Simulation summary

With r²SCAN, we obtain for an unsupported 1.24-nm-thick nanosheet with (010) faces, made of orthorhombic TiSi2 (Fddd) (with a the shortest axis and c the longest, 18 atomic layers, both faces Si-terminated and cut 0.72 Å above the next Ti layer, with 4.9 N atoms/nm² adsorbed in an ordered layer on the top face) (remark: partly reconstructed from the ideal cut) a relaxed interlayer spacing d_1,2 (layers numbered from the top) of 0.771 Å, a relaxed interlayer spacing d_2,3 (layers numbered from the top) of 0.852 Å and a relaxed interlayer spacing d_3,4 (layers numbered from the top) of 0.545 Å.
Calculations on an unsupported 3.03-nm-thick nanosheet with (0001) faces, made of hexagonal TaN (P-6m2) (21 atomic layers, both faces Ta-terminated) with r²SCAN (remark: magnetic here, unlike the bulk, perhaps spuriously) yield a relaxed interlayer spacing d_1,2 (layers numbered from the top) of 1.470 Å, a relaxed interlayer spacing d_2,3 (layers numbered from the top) of 1.415 Å and a relaxed interlayer spacing d_3,4 (layers numbered from the top) of 1.453 Å.
Calculations on an unsupported 0.49-nm-thick nanosheet with (100) faces, made of cubic PtAl2 (Fm-3m) (3 atomic layers, both faces Al-terminated) with r²SCAN yield a relaxed interlayer spacing d_1,2 (layers numbered from the top) of 1.421 Å and a relaxed interlayer spacing d_2,3 (layers numbered from the top) of 1.421 Å.
Calculations on an unsupported 3.1-nm-thick nanosheet with (111) faces, made of cubic Cu (Fm-3m) (15 atomic layers, with 9 O atoms/nm² adsorbed in an ordered layer on the top face) with r²SCAN (remark: magnetic here, unlike the bulk, perhaps spuriously) yield a relaxed interlayer spacing d_1,2 (layers numbered from the top) of 2.103 Å, a relaxed interlayer spacing d_2,3 (layers numbered from the top) of 2.063 Å and a relaxed interlayer spacing d_3,4 (layers numbered from the top) of 2.074 Å.